DFT results

diamond cubic Si (Fd-3m), Cr on Si's site, charge -1, spin 3/2, about C3v symmetry, nucleus: Cr with 4 Si at 2.43 Å, part of the defect and with the most spin by DD-PBE0 on HSE06 geometries → local spin population from Voronoi analysis 3.253 electrons
4H-SiC, silicon–carbon divacancy (V$_{\mathrm{Si}}$–V$_{\mathrm{C}}$), 4H polytype, charge -1, spin 1/2, on the quasi-cubic site of C and the quasi-cubic site of Si, about Cs symmetry, nucleus: Si with 4 C at 1.84 to 1.90 Å, 1.84 Å from the atom with the most spin by r²SCAN on HSE06 geometries → local spin population from Voronoi analysis 0.007 electrons
m-HfO$_2$, defect pair of the O vacancy and a Ti atom occupying a Hf lattice site (V$_{\mathrm{O}}$–Ti$_{\mathrm{Hf}}$), charge 0, spin 1, on the O site with 3 Hf at a mean 2.08 Å, about C1 symmetry, nucleus: Hf with 7 O at 2.06 to 2.26 Å, 3.33 Å from the atom with the most spin by DD-PBE0 on HSE06 geometries → local spin population from Voronoi analysis 0.007 electrons